Nb-Al compound Nb$_2$Al$_3$ (P4/m, #83) by DFT (r2SCAN) => ρ 5.415 g/cc, average nearest-neighbor distance ⟨d$_{NN}$⟩ 2.703 Å, a-axis length 6.344 Å, cell length c 4.065 Å, Nb-site bond length averaged over the 12 nearest neighbours 2.860 Å